First-principles data

formula; symmetry; functional; remark; result; experimental value
rhombohedral Am2Zr7O16; R-3; r2SCAN shifted to the HSE06 gap; -; "calculated onset above band gap 0.18 eV; onset of direct absorption at 10 per μm 1.51 eV; direct absorption at 589 nm 18 per μm; efficiency of an ideal solar cell 0.5 μm thick by direct absorption 29.1 %"; -
tetragonal MgNiRh2N; P4/mmm; r²SCAN; -; "nearest neighbours (Ni–N) 1.86 Å; nearest neighbours (Rh–N) 2.04 Å; nearest neighbours (Mg–Rh) 2.76 Å"; -
monoclinic TlPuCl5; C2/c; r2SCAN+rVV10; -; mean electron effective mass 25.00 electron masses; -
PbCuCmSe3; Cmcm; r2SCAN+rVV10; -; calculated band gap 1.55 eV; -
rhombohedral Sn7TeBr12; R-3; r2SCAN+rVV10; -; "field gradient Vzz (Te) 2.91 ×10²¹ V/m²; field gradient's asymmetry (Te) 0.00"; -
rhombohedral Sr4Th3PuN8; R-3m; r²SCAN; -; "electrons per atom (filled shells, Pu 5f) 4.9; band centre from the valence band top (filled shells, Pu 5f) -1.35 eV; electrons per atom (filled shells, N 2p) 4.2; band centre from the valence band top (filled shells, N 2p) -1.92 eV"; -
La2Zn3Sn3; Pmmm; r²SCAN; -; "interband ε2 (0.5 eV) 90; interband ε2 (0.75 eV) 50; interband ε2 (1 eV) 34; interband ε2 (1.25 eV) 35; interband ε2 (1.5 eV) 32; interband ε2 (2 eV) 21"; -
K2LiCoF6; Immm; r2SCAN+U; -; bulk modulus 56 GPa; -
rhombohedral Tl2CaMnBr6; R-3; r2SCAN+U+rVV10; -; distance to the next valence band of its spin 0.02 eV; -
Zr2Ta2Rh; I4/mmm; r²SCAN; -; states at the Fermi level 0.97 per eV per atom; -
monoclinic Pd5Se; C2/m; r²SCAN; metallic, and in good metals electrons carry most of the heat; "bulk over shear modulus 4.27; longitudinal sound speed 4.33 km/s; transverse sound speed 1.83 km/s; mean sound speed 2.07 km/s; Debye temperature 248 K; minimum lattice thermal conductivity 0.72 W/(m K)"; -
monoclinic BaTiO3; C2/c; HSE; -; "calculated least direct gap 5.81 eV; calculated band gap with spin-orbit coupling 5.81 eV"; "BaTiO3 (perovskite, P4mm): band gap = 3.3 eV (approximate); BaTiO3 (tetragonal, P4mm): smallest direct gap = 3.05 eV (single crystal, 298 K, from k^2 extrapolation, optical absorption edge)"
tetragonal Ca8PdPt5; I-4; r²SCAN; -; "field gradient Vzz (Pd) -3.43 ×10²¹ V/m²; field gradient's asymmetry (Pd) 0.00; quadrupole coupling size (Pd) 54.7 MHz; highest NQR line (Pd) 16.4 MHz"; -
orthorhombic BaCaZnSb2; Cmc2_1; r2SCAN+rVV10 shifted to the HSE06 gap; -; "calculated onset above band gap 0.35 eV; onset of direct absorption at 10 per μm 2.06 eV; direct absorption at 589 nm 12 per μm; efficiency of an ideal solar cell 0.5 μm thick by direct absorption 11.9 %"; -
tetragonal CaMg6MnO8; P4/mmm; r2SCAN+U; -; distance to the next valence band of its spin 0.17 eV; -
Mg3Si2O5(OH)4; P31m; r2SCAN+rVV10; -; "shear modulus 35.5 GPa; Young's modulus 92.6 GPa; Poisson ratio 0.30; density 2.62 g/cm³; hydrostatic bulk modulus 66.6 GPa; universal anisotropy index 6.9"; "density = 2.57 g/cm³ (lizardite, average specific gravity of natural mineral); Mg3Si2O5(OH)4 (chrysotile): Young's modulus = 162 GPa (natural asbestos fibre)"